Simulation summary

| Formula | Space group | System | experiment | Method | Remark | Result |
|---|---|---|---|---|---|---|
| Ba3 Hf2 O9 Zr1 | P-3m1 | point defect Cl_O (next to 1 Hf and 1 Zr), sublattice concentration 1/18 | - | HSE06 | - | theoretical largest energy gap near the Fermi level 4.569 eV; theoretical electronic gap between occupied and empty levels 0.000 eV |
| B2 Co1 Fe1 Ni2 | Cm | point defect Ir_Co, sublattice concentration 1/6 | - | r2SCAN+rVV10 | doubtful | total spin magnetic moment of the cell 25.86 Bohr magnetons |
| Ag1 As1 O3 | R-3 | - | - | PBEsol | - | E_f -0.9 eV/atom |
| Y3PdZn3Ge2 | P31m | neutral Zn-on-Ge antisite, 54-atom cell, from the pure elements | - | mBEEF | doubtful: it includes the strain energy of another functional's geometry | energy of formation 1.2 eV |
| Hf2 Se3 Ta1 Te3 | Cm | - | - | r2SCAN+D3(BJ) | - | mean density of states in a window of roughly ±0.4 eV centred on EF 0.371 states/eV per atom |
| TiAl2 | I41/amd | (001) surface, 18.1 Å film | - | EAM (force field) | - | γ_surf 1.1 J/m² |
| Ga1 Se1 | P-6m2 | point defect Pt_Se (site 2 of 2), sublattice concentration 1/16 | - | r2SCAN+rVV10 | - | unit-cell parameter a 3.747 Å; cell length c 15.68 Å; mean dopant–neighbour distance over the 3 closest atoms 2.431 Å; per-atom volume change ΔV/V0 -2.890 % |
| Cd1 In1 P1 Se1 | R3m | - | - | r2SCAN | - | E_f -0.6 eV/atom |
| MnPd4 | I4/m | (001) surface, 5.9 Å film | - | PBEsol | not the ground state | vacuum work function 4.9 eV |
| Ge1 Hf1 Ru2 | Fm-3m | - | - | HSE06 | doubtful: it includes the strain energy of another functional's geometry | E_f -0.9 eV/atom |
| ordered MoS₁.₇₅Te₀.₂₅ | P3m1 | point defect V_Mo⁰ (site 4 of 4), 36-site supercell, all Δμ = 0 relative to the elemental phases | - | r2SCAN+D3(BJ) | - | energy of formation 4.0 eV |
| Ir1 Mo1 V14 | P4/mmm | - | - | r2SCAN | - | unit-cell parameter a 5.977 Å; cell length c 5.983 Å |
| Ag1 Cu1 S4 Sn1 Zn1 | P2₁ | - | Ag1 Cu1 S4 Sn1 Zn1 (phase not stated): band gap 1.4 eV | PBEsol+D3 | - | theoretical E_gap 0.0 eV |
| stibnite Sb₂S₃ | - | 2D form, 1L | - | r2SCAN+D3(BJ) | - | ionization potential 5.6 eV |
| Al6 C3 N2 | R-3m | point defect Si_C (4-fold site), sublattice concentration 1/12 | - | PET-OMat-S (machine-learned potential) | - | energy of substitution 3.6 eV |
| Cd1 I2 O2 Pb2 | C2/m | 2D form, 1L | - | rVV10 | - | CBM depth below vacuum 3.3 eV |